Task: estimate the MACE-MPA-0+D3(BJ) (machine-learned potential) result for rhombohedral PtZr2S3Se3 [R3].
Answer: Voigt–Reuss–Hill shear modulus 11.73 GPa, Young's modulus (Voigt–Reuss–Hill average) 31.78 GPa, C11 79.30 GPa, C12 48.07 GPa, C13 20.85 GPa and C33 34.89 GPa